{"compound": "gas-phase dissociation iPrCpH → C8H11 (SMILES C[C](C)C1=CC=CC1) + H", "system": "parent molecule: 1-isopropylcyclopentadiene", "method": "CCSD(T)//ωB97X-D3(BJ)", "remark": "not checked against measurements", "bond dissociation energy at 0 K [eV]": 3.31}
{"compound": "the gas-phase dissociation YBr → Y + Br", "method": "PBE0-D3(BJ)//ωB97X-D3(BJ)", "remark": "not checked against measurements; includes a large, rough spin-orbit shift; an atom's spin-orbit lowering may be too small", "bond dissociation energy at 0 K [eV]": 4.45}
{"compound": "the gas-phase dissociation TaO(OH)3 → Ta(OH)3 + O", "method": "CCSD(T)//ωB97X-D3(BJ)", "remark": "not checked against measurements", "bond dissociation energy at 0 K [eV]": 8.04}
{"compound": "the gas-phase dissociation MoCp2Cl → MoCp2 + Cl", "method": "B2GP-PLYP-D3(BJ)//ωB97X-D3(BJ)", "remark": "not checked against measurements", "bond dissociation energy at 0 K [eV]": 3.63}
{"compound": "gas-phase TeCl₃ fragmenting into TeCl₂ and atomic chlorine", "method": "CCSD(T)//ωB97X-D3(BJ)", "remark": "not checked against measurements", "bond dissociation energy at 0 K [eV]": 1.49}
{"compound": "gas-phase dissociation SnMe(OH) → SnMe + OH", "method": "r²SCAN-D4//ωB97X-D3(BJ)", "remark": "not checked against measurements", "bond dissociation energy at 0 K [eV]": 3.88}
{"compound": "the gas-phase dissociation Ni(MeCp)F → Ni(MeCp) + F", "method": "ωB97M-V//ωB97X-D3(BJ)", "remark": "not checked against measurements", "bond dissociation energy at 0 K [eV]": 5.18}
{"compound": "gas-phase dissociation EtSH → CH3CHSH + H", "system": "parent molecule: ethanethiol", "method": "B2GP-PLYP-D3(BJ)//ωB97X-D3(BJ)", "remark": "not checked against measurements", "bond dissociation energy at 0 K [eV]": 3.88}
{"compound": "gas-phase dissociation P(NMe2)3 → P(NMe2)2 + NMe2", "method": "r²SCAN-D4//ωB97X-D3(BJ)", "remark": "not checked against measurements", "bond dissociation energy at 0 K [eV]": 2.59}
{"compound": "gas-phase SnCl₂(OH) fragmenting into SnCl(OH) and atomic chlorine", "method": "B2GP-PLYP-D3(BJ)//ωB97X-D3(BJ)", "remark": "not checked against measurements", "bond dissociation energy at 0 K [eV]": 1.67}
{"compound": "gas-phase dissociation SnCl2(OiPr) → SnCl2 + OiPr", "method": "PBE0-D3(BJ)//ωB97X-D3(BJ)", "remark": "not checked against measurements", "bond dissociation energy at 0 K [eV]": 1.35}
{"compound": "gas-phase SiH₂(AsH₃) fragmenting into SiH(AsH₃) and atomic hydrogen", "method": "CCSD(T)//ωB97X-D3(BJ)", "remark": "not checked against measurements", "bond dissociation energy at 0 K [eV]": 3.21}
{"compound": "homolytic cleavage of the S–Br bond in gaseous SBr", "method": "CCSD(T)//ωB97X-D3(BJ)", "remark": "not checked against measurements", "bond dissociation energy at 0 K [eV]": 2.39}
{"compound": "gas-phase IrClBr fragmenting into IrCl and atomic bromine", "method": "r²SCAN-D4//ωB97X-D3(BJ)", "remark": "not checked against measurements; includes a large, rough spin-orbit shift", "bond dissociation energy at 0 K [eV]": 3.69}
{"compound": "the gas-phase dissociation Ir(allyl)(CO) → Ir(allyl) + CO", "method": "ωB97M-V//ωB97X-D3(BJ)", "remark": "not checked against measurements", "bond dissociation energy at 0 K [eV]": 2.45}
{"compound": "loss of CO from Co(CO)₄ to give Co(CO)₃ in the gas phase", "method": "B2GP-PLYP-D3(BJ)//ωB97X-D3(BJ)", "remark": "not checked against measurements; spin-contaminated", "bond dissociation energy at 0 K [eV]": 1.75}
{"compound": "gas-phase ReOCl₃ fragmenting into ReOCl₂ and atomic chlorine", "method": "PBE0-D3(BJ)//ωB97X-D3(BJ)", "remark": "not checked against measurements", "bond dissociation energy at 0 K [eV]": 3.22}
{"compound": "gas-phase CuHF fragmenting into CuH and atomic fluorine", "method": "B2GP-PLYP-D3(BJ)//ωB97X-D3(BJ)", "remark": "not checked against measurements", "bond dissociation energy at 0 K [eV]": 2.83}
{"compound": "gas-phase dissociation Ir(OMe) → Ir + OCH3", "method": "CCSD(T)//ωB97X-D3(BJ)", "remark": "not checked against measurements", "bond dissociation energy at 0 K [eV]": 2.90}
{"compound": "gas-phase CF₃CN fragmenting into CF₂CN and atomic fluorine", "system": "parent molecule: trifluoroacetonitrile", "method": "PBE0-D3(BJ)//ωB97X-D3(BJ)", "remark": "not checked against measurements", "bond dissociation energy at 0 K [eV]": 4.79}
{"compound": "the gas-phase dissociation FeCp(CO) → Fe(CO) + Cp", "method": "B2GP-PLYP-D3(BJ)//ωB97X-D3(BJ)", "remark": "not checked against measurements; spin-contaminated; a ground state's spin is unsure", "bond dissociation energy at 0 K [eV]": 3.63}
{"compound": "gas-phase SbFCl fragmenting into SbCl and atomic fluorine", "method": "B2GP-PLYP-D3(BJ)//ωB97X-D3(BJ)", "remark": "not checked against measurements", "bond dissociation energy at 0 K [eV]": 4.32}
{"compound": "the gas-phase dissociation MoCp(OMe)2 → Mo(OMe)2 + Cp", "method": "PBE0-D3(BJ)//ωB97X-D3(BJ)", "remark": "not checked against measurements; a ground state's spin is unsure", "bond dissociation energy at 0 K [eV]": 3.79}
{"compound": "gas-phase dissociation Si(nPr)Cl2 → Si(nPr)Cl + Cl", "method": "ωB97M-V//ωB97X-D3(BJ)", "remark": "not checked against measurements", "bond dissociation energy at 0 K [eV]": 3.29}
{"compound": "the gas-phase dissociation B(OH)2 → B(OH) + OH", "method": "r²SCAN-D4//ωB97X-D3(BJ)", "remark": "not checked against measurements", "bond dissociation energy at 0 K [eV]": 4.48}
{"compound": "gas-phase dissociation Co(CO)2(NO)(CNMe) → Co(CO)2(NO) + CNMe", "system": "CNMe: methyl isocyanide", "method": "PBE0-D3(BJ)//ωB97X-D3(BJ)", "remark": "not checked against measurements", "bond dissociation energy at 0 K [eV]": 1.61}
{"compound": "gas-phase dissociation GaMe(OH) → GaMe + OH", "method": "B2GP-PLYP-D3(BJ)//ωB97X-D3(BJ)", "remark": "not checked against measurements", "bond dissociation energy at 0 K [eV]": 2.94}
{"compound": "gas-phase dissociation SiMe2(OiPr) → SiMe(OiPr) + CH3", "method": "r²SCAN-D4//ωB97X-D3(BJ)", "remark": "not checked against measurements", "bond dissociation energy at 0 K [eV]": 2.28}
{"compound": "loss of CO from Pd(CO)₂ to give Pd(CO) in the gas phase", "method": "r²SCAN-D4//ωB97X-D3(BJ)", "remark": "not checked against measurements", "bond dissociation energy at 0 K [eV]": 1.67}
{"compound": "gas-phase POI₂ fragmenting into POI and atomic iodine", "method": "B2GP-PLYP-D3(BJ)//ωB97X-D3(BJ)", "remark": "not checked against measurements", "bond dissociation energy at 0 K [eV]": 0.62}
{"compound": "gas-phase dissociation PHEt → PH + C2H5", "method": "B2GP-PLYP-D3(BJ)//ωB97X-D3(BJ)", "remark": "not checked against measurements", "bond dissociation energy at 0 K [eV]": 2.69}
{"compound": "gas-phase dissociation MoCpCl(CO)2 → MoCl(CO)2 + Cp", "method": "PBE0-D3(BJ)//ωB97X-D3(BJ)", "remark": "not checked against measurements; a ground state's spin is unsure", "bond dissociation energy at 0 K [eV]": 3.91}